| compound | system | functional | remark | shortest Hf–O distance between the molecule and an inhibitor (Hf in the molecule, O in the inhibitor) [Å] | height of the precursor Hf atom above the topmost heavy atom of the undisturbed layer [Å] | net molecular charge in the adsorbed state (Bader partitioning) [e] |
|---|---|---|---|---|---|---|
| amorphous HfO2 with 6.7 OH per nm² | (cyclopentadienyl)trimethoxohafnium adsorbed on a full inhibitor layer of acetic acid (bound by AcOH + OH* → C2H3O2* + H2O; 6.7 per nm²), 1.19 nm² cell | r²SCAN+rVV10 | one patch of a glass that a learned potential made | 2.26 | 1.1 | -0.04 |